Calculated properties

1. GeSiN2O in Cm: LDA (remark: doubtful: it includes the strain energy of another functional's geometry) formation energy per atom -1.41 eV atom⁻¹
2. rutile GeO2 in P42/mnm, started as rutile: PBEsol formation energy per atom -1.64 eV atom⁻¹ [lab value: formation enthalpy -580 kJ/mol (tetragonal, 298 K)]
3. Zr<sub>2</sub>SrSnO<sub>6</sub> in Cmmm: PBEsol formation energy per atom -2.94 eV atom⁻¹
4. BiSb<sub>3</sub>S<sub>6</sub> in R3m: PBE+D3(BJ) formation energy per atom -0.37 eV atom⁻¹
5. V<sub>4</sub>Co<sub>4</sub>Si<sub>7</sub> in I4/mmm: PBE formation energy per atom -0.56 eV atom⁻¹
6. TiSiO<sub>4</sub> in P2: r2SCAN (remark: doubtful: it includes the strain energy of another functional's geometry) formation energy per atom -3.11 eV atom⁻¹
7. InGaAsSb in Pmm2: PBE+D4 formation energy per atom -0.12 eV atom⁻¹
8. Co<sub>2</sub>Fe<sub>2</sub>Mn in Fmmm: PBEsol (remark: doubtful: it includes the strain energy of another functional's geometry) formation energy per atom 0.08 eV atom⁻¹
9. Hf2ZrC3 in P-3m1: PBEsol formation energy per atom -1.00 eV atom⁻¹
10. Pb<sub>5</sub>Si<sub>2</sub>C<sub>3</sub> in Cm: PBEsol formation energy per atom 0.83 eV atom⁻¹
11. PdPt5 in P-6m2: AM05 formation energy per atom 0.05 eV atom⁻¹
12. NbAlO<sub>4</sub> in P-4m2: PBEsol formation energy per atom -2.73 eV atom⁻¹
13. Al<sub>2</sub>ScLaO<sub>6</sub> in P4/mmm: LDA formation energy per atom -3.47 eV atom⁻¹
14. ScNbO4 in P-4m2: PBEsol (remark: doubtful: it includes the strain energy of another functional's geometry) formation energy per atom -3.15 eV atom⁻¹
15. ordered ZnSe<sub>0.5</sub>Te<sub>0.5</sub> in P-6m2: PBE formation energy per atom -0.24 eV atom⁻¹
16. In<sub>2</sub>BP<sub>2</sub>As in P3m1: PBEsol formation energy per atom 0.16 eV atom⁻¹
17. SnZnO<sub>3</sub> in Cm: PBEsol (remark: doubtful: it includes the strain energy of another functional's geometry) formation energy per atom -1.40 eV atom⁻¹
18. HfMoSe4 in P-3m1: PBE+D3(BJ) formation energy per atom -0.85 eV atom⁻¹
19. GaInSbAs<sub>3</sub> in P3m1: WC (remark: doubtful: it includes the strain energy of another functional's geometry) formation energy per atom 0.04 eV atom⁻¹
20. ZnBi2PbO6 in R3: r2SCAN (remark: doubtful: it includes the strain energy of another functional's geometry) formation energy per atom -1.29 eV atom⁻¹
21. TaV in P-3m1: PBEsol formation energy per atom 0.36 eV atom⁻¹
22. ordered W<sub>0.25</sub>Mo<sub>0.75</sub>N in P3m1, P3m1 ordering, 12% unlike pairs: LDA formation energy per atom -0.79 eV atom⁻¹
23. Ni<sub>6</sub>Si<sub>2</sub>Ge in P-6: MS2 (remark: doubtful: it includes the strain energy of another functional's geometry) formation energy per atom -0.42 eV atom⁻¹
24. HfSiO4 in P2: PBEsol formation energy per atom -3.10 eV atom⁻¹ [lab value: HfSiO4 (hafnon (zircon structure), I41/amd): formation enthalpy -2050.6 kJ/mol (298 K, drop solution calorimetry)]